First-principles data

1. WCu2O5 (space group C2/m, no. 12), S substitutional on O (4-fold site), on 1 of 20 sublattice sites: r²SCAN unit cell dimension a 9.874 Å, unit-cell edge length b 6.682 Å, lattice constant c 8.349 Å, doped-site bond distance d_avg, averaged over the 4 nearest neighbours 2.268 Å, relative variation of the volume per atom 7.175 %
2. In2Ca2LiNaF12 (space group P3, no. 143): SCAN0 (remark: doubtful: it includes the strain energy of another functional's geometry) mixing energy relative to NaCaInF6 and LiCaInF6 in the P3 structure 2.515 meV/atom
3. In3Hf5 (space group Cmmm, no. 65): r²SCAN unit cell dimension a 8.718 Å, unit-cell edge length b 9.001 Å, lattice constant c 4.409 Å
4. Ga2Au8Sb (space group C2/m, no. 12): r2SCAN-L formation enthalpy 0.0 eV/atom
5. AlWN2 (space group P3m1, no. 156), (11-20) surface, 7.5 Å thick film: GGA-PBEsol E_vac − E_F 3.8 eV
6. W3TaS5Se3 (space group Pm, no. 6), vanadium substitutional on W (next to 2 S and 4 Se), on 1 of 6 sublattice sites: r2SCAN+SOC near-Fermi-level density of states (DOS, window half-width ≈ 0.4 eV) 0.259 states/eV per atom
7. Bi3SbSe4Cl4 (space group Cm, no. 8): rVV10 compression modulus 24 GPa
8. Al4GaPt (space group I41/amd, no. 141), (110) surface, 6.3 Å thick film: LDA (remark: doubtful: it includes the strain energy of another functional's geometry) surface energy 1.5 J/m^2
9. MnCs3H5 (space group I4/mcm, no. 140), K substitutional on Cs (8-fold site), on 1 of 12 sublattice sites: r2SCAN+rVV10 total magnetic moment per cell 20 μ_B, largest atomic spin magnetic moment 3.688 μ_B
10. L21 AlFeCo2, Ru substitutional on Fe, on 1 of 8 sublattice sites: r²SCAN energy of substitution 0.6 eV
11. La8AsTe4S3 (space group R-3m), neutral As interstitial, 32-atom cell: GGA-PBEsol near-Fermi-level density of states (DOS, window half-width ≈ 0.4 eV) 0.480 states/eV per atom
12. InPd (space group C2/m, no. 12), neutral antisite Pd on the In sublattice (next to 5 In and 6 Pd), supercell of 30 atoms, under indium-rich conditions: MACE-MPA-0 (machine-learned potential) formation energy 1.7 eV
13. face-centered cubic platinum: HSE12s near-Fermi-level density of states (DOS, window half-width ≈ 0.2 eV) 1.435 states/eV per atom, mean magnitude of the group velocity on the Fermi surface 4.928 10⁵ m/s
14. SrHOI (space group Pnma, no. 62), (010) surface, 10.5 Å thick film: PBEsol+D3(BJ) ionization energy 5.0 eV
15. Ca4BaSe5 (space group C2/m, no. 12): AK13 (remark: doubtful) conduction-band effective mass 0.56 m_e
16. silver(I) selenide (space group Pnma, no. 62), (010) surface, 7.2 Å thick film: r²SCAN EA 4.8 eV
17. La3YGa4 (space group P4/mmm), neutral La-on-Y antisite, 32-atom cell: LDA near-Fermi-level density of states (DOS, window half-width ≈ 0.4 eV) 0.626 states/eV per atom
18. YScCu (space group I4mm), (110) surface, 14.1 Å film: r2SCAN+D3(BJ)-ATM surface energy 1.3 J/m^2
19. SnCdAg2Se4 (space group Pm, no. 6), neutral antisite Cd on the Sn sublattice, supercell of 32 atoms: HSE06 computed widest gap in the density of states around E_F 0.244 eV, computed gap between the highest occupied and lowest unoccupied levels 0.000 eV
20. MnFe2PdNi2, (110) film, about 7 Å thick: r²SCAN E_vac − E_F 4.5 eV
21. NbCuO3 (space group P-1, no. 2): GGA-PBEsol Debye temperature Θ_D from the average sound velocity 330.6 K
22. Bi2Cs3 (space group C2/c, no. 15), Sn substitutional on Bi, x_Sn = 25%: rMS-RPBEl near-Fermi-level density of states (DOS, window half-width ≈ 0.4 eV) 0.843 states/eV per atom
23. Ag5Pt5Sr2 (space group Pmmm, no. 47), Ni substitutional on Pt (next to 5 Ag and 3 Pt), on 1 of 10 sublattice sites: HSE06 near-Fermi-level density of states (DOS, window half-width ≈ 0.4 eV) 0.290 states/eV per atom
24. LaAg3Sb2 (space group P-3m1), neutral La-on-Ag antisite (6-fold site), 36-atom cell, from the pure elements: AM05 (remark: doubtful: it includes the strain energy of another functional's geometry) formation energy -1.2 eV